| Formula | Symmetry | System | Functional | Remark | Result | measured |
|---|---|---|---|---|---|---|
| NbNiAs | P6̄2m | - | DFT-PBEsol | - | B0 206 GPa | - |
| Au₅AgSi | P4/mmm | - | DFT-PBEsol | without LO-TO splitting | highest phonon wavenumber at q = 0 (without LO–TO splitting) 288 cm-1 | - |
| Ta₃Ga₂B₂ | Immm | - | vdW-DF-cx | - | E_form -0.3 eV atom⁻¹ | - |
| MgInBr₂Cl | P4/mmm | +2% uniaxial strain along [110] | DFT (LDA) | - | wavenumber of the lowest-lying optical phonon at the Brillouin zone centre (negative if imaginary) -38.73 cm-1 | - |
| SnPbSeTe | Pmc2₁ | - | r2SCAN+rVV10 | - | volume 30 Å³ per atom | - |
| CaGeO₃ perovskite | Pnma | -1.5% biaxial strain in the (100) plane | DFT (r2SCAN) | - | static relative permittivity 16 | CaGeO3 (perovskite, Pnma): static permittivity = 25 (approximate, decompressed high-pressure phase, infrared reflectivity) |
| ordered Ta₂Mo₀.₅W₂.₅ | P4/mmm | - | AM05 | - | DOS near EF (about ±0.2 eV) 0.537 states/eV per atom | - |
| Sc3RuGa2Al3 | P-62m | - | SCAN | - | volume 17 Å³ per atom | - |
| BeCd₃Se₄ | I4̄2m | - | vdW-DF3-opt2 | - | hole eff. mass (directional harmonic avg.) 0.218 m_e | - |
| Al5P3As2 | C2 | - | DFT (r2SCAN) | - | Al-site bond length averaged over the 4 nearest neighbours 2.407 Å | - |
| TaNi2B2 | I4/mmm | on the lattice of HfNi2B2 | HSE12+SOC | - | DOS near EF (about ±0.2 eV) 0.381 states/eV per atom | - |
| ordered Zr₀.₅Ti₀.₅Se₀.₇₅S₁.₂₅ | Cm | - | r2SCAN+D3(BJ) | - | mass per unit volume 4.249 g/cc; unit cell dimension a 11.84 Å; b 7.177 Å; lattice parameter c 8.562 Å; angle β between the conventional lattice vectors a and c 133.5 °; mean bond length at the S site for 3-fold coordination 2.489 Å | - |
| SrCa₂As₂ | P3̄m1 | +2.4% biaxial strain in the (0001) plane, other dimensions held | mBEEF | - | elastic strain energy 10.35 meV atom⁻¹; average in-plane stress (tensile positive) 2.111 GPa | - |
| La₃MgN | P4/mmm | - | PET-OMat-S (machine-learned potential) | - | Hill shear modulus 21.47 GPa; Hill Young's modulus EH 52.57 GPa; C11 60.67 GPa; C12 26.38 GPa; C13 21.36 GPa; C33 37.10 GPa | - |
| LiYRhSb | F4̄3m | - | optB88-vdW | - | B0 97 GPa | - |
| ordered Ga₀.₂₅Al₀.₇₅N | P3m1 | at 5 GPa | PET-OMat-S (machine-learned potential) | - | directionally averaged lattice thermal conductivity κL at 300 K 155.7 W m-1 K-1; κL (⊥ c, 300 K) 193.0 W m-1 K-1; lattice thermal conductivity κL along c at 300 K 80.93 W m-1 K-1; average lattice thermal conductivity of the isotopically pure crystal at 300 K 162.6 W m-1 K-1 | - |
| Hf₃Sb₂ | R3̄m | - | hybrid DFT (HSE06) | - | DOS near EF (about ±0.2 eV) 0.582 states/eV per atom | - |
| SrMgSn₃ | I4̄m2 | - | DFT-PBEsol | - | wavenumber of the lowest-lying optical phonon at the Brillouin zone centre (negative if imaginary) 54.06 cm-1 | - |
| In₂AlAs₂Bi | Cm | - | vdW-DF-cx | doubtful: it includes the strain energy of another functional's geometry | E_form -0.1 eV atom⁻¹ | - |
| Cd2Pt3Si | R-3m | - | SevenNet-0 (machine-learned potential) | - | Hill shear modulus 21.18 GPa; Hill Young's modulus EH 60.79 GPa; C11 201.7 GPa; C12 140.8 GPa; C13 120.7 GPa; C33 232.6 GPa | - |
| Ca₄Pt | Pm3̄m | on the lattice of Ca4Ni | DFT-PBEsol | - | calculated Eg 0.0 eV | - |
| rutile IrO₂ | - | -3.6% biaxial strain in the (110) plane, other dimensions held | DFT (r2SCAN) | - | average nearest-neighbor distance ⟨dNN⟩ 1.908 Å; shortest Ir–neighbor distance in the first coordination shell 1.881 Å; maximum distance from Ir to its first-shell neighbors 1.960 Å | - |
| BaCa2Zn2 | Cmmm | - | DFT (r2SCAN) | - | DOS near EF (about ±0.2 eV) 0.874 states/eV per atom | - |
| ordered Cd₀.₇₅Zn₀.₂₅Se₀.₇₅Te₀.₂₅ | Cm | +0.75% uniaxial strain along [100] | MACE-MPA-0 (machine-learned potential) | without LO-TO splitting | highest phonon wavenumber at q = 0 (without LO–TO splitting) 173 cm-1 | - |